crystal	symmetry	case	method	remark	result
MnTe2	P-3m1	sheet, 3 layers	HSEsol	-	net magnetic moment μ 1.0 Bohr magnetons per atom
ordered Hf0.5Zr0.5AsS	Imm2, No. 44	-	optB88-vdW	doubtful: it includes the strain energy of another functional's geometry	E_form -1.4 eV/atom